First-principles data

Calculations on the reaction Cl* + aniline → NHPh* + HCl on chlorinated monoclinic HfO2(-111), with 2.3 terminal Cl and 6.9 bridging Cl per nm² (1.31 nm² cell, gas at 10 Pa) with transition-state theory on HSE06-D3(BJ)//r2SCAN+rVV10 (remark: r2SCAN+rVV10 missed its lab check on sticking probabilities; a lower path may exist; includes the strain of a crowded layer; the saddle may be that of another motion) yield an Arrhenius activation energy for reaction from the adsorbed state (250 °C) of 1.41 eV, a log10 of the first-order rate constant for reaction of the adsorbed species, in s⁻¹, at 250 °C of -2.3, a log10 of the back-reaction rate constant in s⁻¹ at 250 °C of 8.3 and a log10 of the reactive sticking coefficient at 250 °C of -13.3.

With transition-state theory on optB88-vdW//r2SCAN+rVV10, we obtain for the reaction C4H10O3P* + H2O → BuPO3H2 + OH* at a full inhibitor layer of butylphosphonic acid (bound by BuPO3H2 → PC4H10O3* + ½ H2; 5.6 per nm²) on bare TiN(100) (1.78 nm² cell, gas at 10 Pa) (remark: r2SCAN+rVV10 missed its lab check on layers' densities and losses; a higher saddle may lie on the way; its electronic state is in doubt) an Arrhenius activation energy for reaction from the adsorbed state (250 °C) of 1.72 eV and a log10 of the first-order rate constant for reaction of the adsorbed species, in s⁻¹, at 250 °C of -6.6.

With transition-state theory on rev-vdW-DF2//r2SCAN+rVV10, we obtain for the reaction SiH3(NSi2H6) → SiH2(NSi2H6)* + H* at a full inhibitor layer of butanethiol (bound by BuSH → C4H9S* + ½ H2; 6.1 per nm²), less one molecule per cell, on W (110), bare (1.48 nm² supercell, gas pressure 10 Pa) (remark: not checked against measurements; from a constrained structure, not a true saddle; its electronic state is in doubt; other bonds change too; the reference layer relaxed to a lower form; the top may be a constrained point on the way into the layer; with estimated vibrations) an Arrhenius activation energy for reaction from the adsorbed state (250 °C) of 0.47 eV and a log10 of the first-order rate constant for reaction of the adsorbed species, in s⁻¹, at 250 °C of 7.5.

With transition-state theory on r2SCAN+rVV10, we obtain for the reaction Ru(tmm)(CO)3 → Ru(tmm)(CO)2* + CO (Ru(tmm)(CO)3 = tricarbonyl(trimethylenemethane)ruthenium) at a full inhibitor layer of (dimethylamino)trimethylsilane (bound by SiMe3(NMe2) + H* → SiC3H9* + C2H7N; 2.5 per nm²) on (101) surface of α-cristobalite SiO₂ with 4.9 single Si-OH groups per nm² (1.63 nm² supercell, gas pressure 10 Pa) (remark: not checked against measurements; with estimated vibrations) an Arrhenius activation energy for reaction from the adsorbed state (250 °C) of 2.51 eV, a log₁₀ of the Arrhenius prefactor for the surface reaction starting from the adsorbed state, in s⁻¹, at 250 °C of 13.7, a log10 of the first-order rate constant for reaction of the adsorbed species, in s⁻¹, at 250 °C of -10.5, a log10 of the back-reaction rate constant in s⁻¹ at 250 °C of 9.2 and a log10 of the reactive sticking coefficient at 250 °C of -24.6.

Calculations on the reaction C4H7O2* + H2 → nPrCOOH + H* at a full inhibitor layer of butanoic acid (bound by nPrCOOH → C4H7O2* + ½ H2; 6.1 per nm²) on bare Cu(111) (1.48 nm² cell, gas at 10 Pa) with transition-state theory on optB88-vdW//r2SCAN+rVV10 (remark: r2SCAN+rVV10 missed its lab check on layers' densities and losses) yield an Arrhenius activation energy for reaction from the adsorbed state (250 °C) of 0.57 eV, a log10 of the first-order rate constant for reaction of the adsorbed species, in s⁻¹, at 250 °C of 7.4, a log10 of the back-reaction rate constant in s⁻¹ at 250 °C of 7.3 and a log10 of the reactive sticking coefficient at 250 °C of -8.9.

Calculations on the reaction Ru(EtCp)2 → C14H17Ru* + H* (by C-H scission; Ru(EtCp)2 = bis(ethylcyclopentadienyl)ruthenium) at a full inhibitor layer of pinacolborane (bound by HBpin → BC6H12O2* + ½ H2; 2.5 per nm²), less one molecule per cell, on Ru (0001), bare (1.57 nm² supercell, gas pressure 10 Pa) with transition-state theory on rev-vdW-DF2//r2SCAN+rVV10 (remark: not checked against measurements; an unconfirmed saddle; with estimated vibrations) yield an Arrhenius activation energy for reaction from the adsorbed state (250 °C) of 0.10 eV, a log10 of the first-order rate constant for reaction of the adsorbed species, in s⁻¹, at 250 °C of 12.2 and a log10 of the reactive sticking coefficient at 250 °C of -1.6.